Ag at the Σ3 (110) twist grain boundary in bcc Mo, one solute atom per 0.84 nm² / RPBE (remark: only its sign in r2SCAN was checked against measurements) / Rice-Wang change in the work of separation per solute atom (negative if embrittling) (solute left where the cleavage finds it): -1.39 eV
P segregated at the Σ3 (111)[1-10] symmetric tilt grain boundary in fcc Ir, one solute per 0.77 nm² of boundary area / RPBE (remark: only its sign in r2SCAN was checked against measurements) / Rice-Wang change in the work of separation per solute atom (negative if embrittling) (solute at its most stable site on either fracture surface): -3.12 eV
phosphorus at the coincidence-lattice interface of iridium (111) with the (0001) face of β-phase Si₃N₄, 1 solute per 1.60 nm², 25:3 surface unit cell match, twist angle 30°, Si₃N₄ strain 3.2% and 3.2% / r²SCAN (remark: this method missed its lab check; an idealized interface, with no sites tried inside the Si3N4) / Rice-Wang change in the work of separation per solute atom (negative if embrittling) (solute on the Ir fracture surface): -1.34 eV / change in the work of separation per area (solute on the Ir fracture surface): -0.13 J/m²
Cl substituting for Mo at the (103)[010] symmetric tilt grain boundary in C11b MoSi2, one solute atom per 0.99 nm² / GGA-PBEsol (remark: not checked against measurements) / Rice-Wang change in the work of separation per solute atom (negative if embrittling) (solute at its most stable site on either fracture surface): -5.39 eV
Ti-doped Cu(111)/bcc Ta(110) coincidence interface, 1 solute per 0.78 nm², 14:10 surface unit cell match, twist angle 10.2°, Ta strain 3.1% and -2.7% / r²SCAN (remark: this method missed its lab check; an idealized interface, with no sites tried inside the Ta; the conductor would break within itself first) / Rice-Wang change in the work of separation per solute atom (negative if embrittling) (solute on the Cu fracture surface): 0.22 eV / change in the work of separation per area (solute on the Cu fracture surface): 0.05 J/m²
Ag substituting for Al at the Σ5 (310)[001] symmetric tilt grain boundary in CsCl-type RuAl, one solute atom per 0.84 nm² / r²SCAN (remark: not checked against measurements) / Rice-Wang change in the work of separation per solute atom (negative if embrittling) (solute left where the cleavage finds it): -0.09 eV / change in the work of separation per area (solute left where the cleavage finds it): -0.02 J/m² / free-surface segregation energy from a substitutional site in bulk RuAl (negative if bound) (solute left where the cleavage finds it): -1.76 eV
C at the coincidence-site interface formed by joining Mo(110) to Ru(0001), 1 solute per 1.05 nm², 15:16 surface unit cell match, twist angle 24.7°, Ru strain 3% and 0.9% / RPBE (remark: the same calculation in r2SCAN missed its lab check; an idealized interface, with no sites tried inside the Ru) / Rice-Wang change in the work of separation per solute atom (negative if embrittling) (solute on the Ru fracture surface): -0.36 eV
Si-site P at the coincidence heterointerface of CoSi₂(111) (Si termination) with Ru(0001), 1 solute per 0.86 nm², 7:13 surface unit cell match, twist angle 5.2°, Ru strain 2% and 2% / RPBE (remark: the same calculation in r2SCAN missed its lab check; an idealized interface, with no sites tried inside the Ru; the conductor would break within itself first) / Rice-Wang change in the work of separation per solute atom (negative if embrittling) (solute on the Ru fracture surface): -0.67 eV
Cl at the Al site of the metastable Σ5 (310)[001] symmetric tilt boundary in θ-phase CuAl₂, one solute per 0.91 nm² of boundary area / RPBE (remark: not checked against measurements; a lower structure may exist) / Rice-Wang change in the work of separation per solute atom (negative if embrittling) (solute left where the cleavage finds it): -1.41 eV
interstitial H at the coincidence interface of Al3Sc(111) with Ti-terminated TiN(111), one solute atom per 0.87 nm², matched at 1:4 surface cells, rotated by 0°, TiN strained by -3.4% and -3.4% / r²SCAN (remark: this method missed its lab check; an idealized interface, with no sites tried inside the TiN; the conductor would break within itself first) / Rice-Wang change in the work of separation per solute atom (negative if embrittling) (solute on the Al3Sc fracture surface): 0.18 eV / change in the work of separation per area (solute on the Al3Sc fracture surface): 0.03 J/m²
Cl substituting for Si at the coincidence interface of B20 CoSi(001) with Ti(0001), one solute atom per 1.15 nm², matched at 6:15 surface cells, rotated by 0°, Ti strained by 3.4% and -0.5% / RPBE (remark: the same calculation in r2SCAN missed its lab check; an idealized interface, with no sites tried inside the Ti; the partner has distorted; a lower structure may exist; a lower, rearranged form isn't counted; the interface was relaxed in a higher electronic state; the conductor would break within itself first) / Rice-Wang change in the work of separation per solute atom (negative if embrittling) (solute on the Ti fracture surface): -2.54 eV
S substituting for Al at the coincidence interface of Al3Sc(111) with Si-terminated 3C-SiC(111), one solute atom per 1.16 nm², matched at 4:13 surface cells, rotated by 13.9°, SiC strained by 4.1% and 4.1% / GGA-PBEsol (remark: the same calculation in r2SCAN missed its lab check; an idealized interface, with no sites tried inside the SiC; the conductor would break within itself first; includes a transfer of charge that parted faces wouldn't have) / Rice-Wang change in the work of separation per solute atom (negative if embrittling) (solute on the SiC fracture surface): -0.11 eV
C at the Ir(111)/TaN(0001) coincidence interface with Ta-terminated WC-type TaN, 1 solute per 1.02 nm², 16:13 surface unit cell match, twist angle 13.9°, TaN strain 2.7% and 2.7% / r²SCAN (remark: this method missed its lab check; an idealized interface, with no sites tried inside the TaN; the host has moments that may be an artifact; the conductor would break within itself first) / Rice-Wang change in the work of separation per solute atom (negative if embrittling) (solute on the TaN fracture surface): -1.33 eV / change in the work of separation per area (solute on the TaN fracture surface): -0.21 J/m²
W at the (11-23)[1-100] symmetric tilt grain boundary in hcp Ru, one solute atom per 0.83 nm² / GGA-PBEsol (remark: only its sign in r2SCAN was checked against measurements) / Rice-Wang change in the work of separation per solute atom (negative if embrittling) (solute at its most stable site on either fracture surface): 0.05 eV
chlorine atom replacing nickel at the Σ3 [1-10](112) symmetric tilt grain boundary in NiAl of CsCl type, one solute per 0.80 nm² of boundary area / GGA-PBEsol (remark: not checked against measurements) / Rice-Wang change in the work of separation per solute atom (negative if embrittling) (solute at its most stable site on either fracture surface): -4.78 eV
carbon at the Σ7 (321)[-111] symmetric tilt grain boundary in body-centered cubic tungsten, one solute per 0.94 nm² of boundary area / GGA-PBEsol (remark: only its sign in r2SCAN was checked against measurements) / Rice-Wang change in the work of separation per solute atom (negative if embrittling) (solute at its most stable site on either fracture surface): 0.20 eV
Cu at the Mo/TiN coincidence phase boundary, (110) plane of Mo against the Ti-terminated (111) plane of TiN, 1 solute per 0.98 nm², 14:13 surface unit cell match, twist angle 0.8°, TiN strain 0.2% and -2.7% / r²SCAN (remark: this method missed its lab check; an idealized interface, with no sites tried inside the TiN) / Rice-Wang change in the work of separation per solute atom (negative if embrittling) (solute on the Mo fracture surface): -0.51 eV / change in the work of separation per area (solute on the Mo fracture surface): -0.08 J/m²
Si substituting for Ni at the coincidence interface of NiAl(110) with two sheets of graphene, one solute atom in 1.04 nm², cells matched 9:20 at the surfaces, in-plane twist 30°, graphene strains 0.8% and -1.2% / rev-vdW-DF2 (remark: the same calculation in r2SCAN missed its lab check; an idealized interface, with no sites tried inside the graphene; a lower, rearranged form isn't counted) / Rice-Wang change in the work of separation per solute atom (negative if embrittling) (solute on the NiAl fracture surface): 0.04 eV
S at the coincidence-site-lattice interface Ru(0001)/β-Si₃N₄(0001), 1 solute per 1.58 nm², 25:3 surface unit cell match, twist angle 30°, Si₃N₄ strain 2.6% and 2.6% / RPBE (remark: the same calculation in r2SCAN missed its lab check; an idealized interface, with no sites tried inside the Si3N4) / Rice-Wang change in the work of separation per solute atom (negative if embrittling) (solute on the Ru fracture surface): -2.10 eV
Al on the Si site at the (110) twin boundary in MnP-type NiSi, one solute per 0.68 nm² of boundary area / RPBE (remark: not checked against measurements; the fracture surfaces are metastable) / Rice-Wang change in the work of separation per solute atom (negative if embrittling) (solute left where the cleavage finds it): 0.38 eV
Al at the Ru/TiN coincidence phase boundary, (0001) plane of Ru against the N-terminated (111) plane of TiN, 1 solute per 1.01 nm², 16:13 surface unit cell match, twist angle 13.9°, TiN strain 0.3% and 0.3% / GGA-PBEsol (remark: the same calculation in r2SCAN missed its lab check; an idealized interface, with no sites tried inside the TiN) / Rice-Wang change in the work of separation per solute atom (negative if embrittling) (solute on the TiN fracture surface): -0.78 eV
carbon incorporated interstitially at the coincidence phase boundary between (111)-oriented Al₃Sc and (0001)-oriented ruthenium, 1 solute per 0.87 nm², 3:13 surface unit cell match, twist angle 16.1°, Ru strain 2.7% and 2.7% / r²SCAN (remark: this method missed its lab check; an idealized interface, with no sites tried inside the Ru; the conductor would break within itself first) / Rice-Wang change in the work of separation per solute atom (negative if embrittling) (solute on the Al3Sc fracture surface): -0.14 eV / change in the work of separation per area (solute on the Al3Sc fracture surface): -0.03 J/m²
H at the Σ13 (510)[001] STGB in fcc Cu, one solute per 0.98 nm² of boundary area / RPBE (remark: only its sign in r2SCAN was checked against measurements) / Rice-Wang change in the work of separation per solute atom (negative if embrittling) (solute at its most stable site on either fracture surface): -0.35 eV
Cl on the Co site at the Σ11 (113)[1-10] symmetric tilt grain boundary in fluorite CoSi₂, one solute per 0.94 nm² of boundary area / r²SCAN (remark: not checked against measurements; the host has moments that may be an artifact; the fracture surfaces are metastable) / Rice-Wang change in the work of separation per solute atom (negative if embrittling) (solute left where the cleavage finds it): -3.72 eV / change in the work of separation per area (solute left where the cleavage finds it): -0.64 J/m² / free-surface segregation energy from a substitutional site in bulk CoSi2 (negative if bound) (solute left where the cleavage finds it): -4.63 eV